Task: estimate the MACE-MPA-0 (machine-learned potential) result for Zn4Mg3O7 (R3m, no. 160) (+1% biaxial strain in the (0001) plane).
Answer: energy difference ΔE with respect to the unstrained lattice 1.828 meV atom⁻¹ and mean in-plane stress (negative in compression) 2.345 GPa

Task: estimate the GFN1-xTB (tight binding) result for anatase TiO2 (+1.5% shear strain between [100] and [001]).
Answer: energy difference ΔE with respect to the unstrained lattice 0.272 meV atom⁻¹ and shear stress 0.620 GPa

Task: estimate the GAM result for ZnHg4Se2Te3 (R3m, no. 160) (-3% biaxial strain in the (11-20) plane, other dimensions held).
Answer: energy difference ΔE with respect to the unstrained lattice 15.94 meV atom⁻¹ and mean in-plane stress (negative in compression) -2.435 GPa

Q: What does EAM (force field) give for NiTa (P4/nmm, no. 129) (-0.75% biaxial strain in the (001) plane)?
A: The energy difference ΔE with respect to the unstrained lattice is 0.409 meV atom⁻¹ and the mean in-plane stress (negative in compression) is -0.629 GPa.

Q: What does PET-OMat-S (machine-learned potential) give for MoW3 (Immm) (+2% biaxial strain in the (010) plane)?
A: The energy difference ΔE with respect to the unstrained lattice is 18.29 meV atom⁻¹ and the mean in-plane stress (negative in compression) is 8.864 GPa.

Task: estimate the MACE-MPA-0+D3(BJ) (machine-learned potential) result for LiSr2AgO4 (P4/mmm) (-1.5% uniaxial strain along [001]).
Answer: energy difference ΔE with respect to the unstrained lattice 1.520 meV atom⁻¹ and uniaxial stress (tension positive) -2.312 GPa

Task: estimate the PET-OMat-S (machine-learned potential) result for Mg3SSe2 (Immm) (+2% biaxial strain in the (001) plane, other dimensions held).
Answer: energy difference ΔE with respect to the unstrained lattice 7.406 meV atom⁻¹ and mean in-plane stress (negative in compression) 2.904 GPa

Q: What does AM05 give for SnSi2 (I41/amd) (+0.8% biaxial strain in the (110) plane)?
A: The energy difference ΔE with respect to the unstrained lattice is 1.143 meV atom⁻¹ and the mean in-plane stress (negative in compression) is 0.944 GPa.

Q: What does DFT-r2SCAN give for Nb2Li2Se3S (P3m1, no. 156) (-3% uniaxial strain along [11-20])?
A: The energy difference ΔE with respect to the unstrained lattice is 8.182 meV atom⁻¹ and the uniaxial stress (tension positive) is -5.094 GPa.

Task: estimate the r2SCAN+D3(BJ) result for ZrS3 (P21/m, no. 11) (-2% uniaxial strain along [100]).
Answer: energy difference ΔE with respect to the unstrained lattice 2.960 meV atom⁻¹ and uniaxial stress (tension positive) -2.348 GPa

Q: What does DFT (LDA) give for antifluorite Ca2Si (+1.5% uniaxial strain along [001])?
A: The energy difference ΔE with respect to the unstrained lattice is 1.589 meV atom⁻¹ and the uniaxial stress (tension positive) is 1.229 GPa.

Q: What does SevenNet-l3i5 (machine-learned potential) give for RbAsCl3F (P1) (-4.5% biaxial strain in the (001) plane, other dimensions held) (remark: doubtful: it relaxed to a cell whose proportions differ from the given one's by over 8%)?
A: The energy difference ΔE with respect to the unstrained lattice is 9.360 meV atom⁻¹ and the mean in-plane stress (negative in compression) is -1.247 GPa.

Task: estimate the PET-OMAD-S+D3(BJ) (machine-learned potential) result for ordered Ba0.75Sr0.25C2 (C2, no. 5) (+5.4% shear strain between [100] and [010]).
Answer: energy difference ΔE with respect to the unstrained lattice 6.074 meV atom⁻¹ and shear stress 1.586 GPa

Q: What does DFT-r2SCAN give for Ag2AlBS4 (I-4) (-1.5% biaxial strain in the (001) plane)?
A: The energy difference ΔE with respect to the unstrained lattice is 2.118 meV atom⁻¹ and the mean in-plane stress (negative in compression) is -1.252 GPa.

Q: What does DFT-r2SCAN give for Mg2Cd3Se5 (I-4m2) (+0.5% biaxial strain in the (001) plane)?
A: The energy difference ΔE with respect to the unstrained lattice is 0.193 meV atom⁻¹ and the mean in-plane stress (negative in compression) is 0.218 GPa.

Q: What does PET-OMat-S (machine-learned potential) give for rock-salt CaTe (-3.6% biaxial strain in the (001) plane, other dimensions held)?
A: The energy difference ΔE with respect to the unstrained lattice is 29.30 meV atom⁻¹ and the mean in-plane stress (negative in compression) is -4.361 GPa.